Simulation summary

amorphous SiO2 between Pt(111) electrodes, Si atom (bonded to 4 O at 1.62 to 1.63 Å; 3.0 Å into the amorphous SiO2 from the electrode's outer plane) in a stack
functional: r²SCAN ΔSCF
remark: atoms' shifts narrowly missed their lab check; one small model of the interface; the stack has a lower, rebuilt form; the oxide's binding energies are probably too high
Si 2p CEBE (zero at EF, scale calibrated to one measured line): 102.25 eV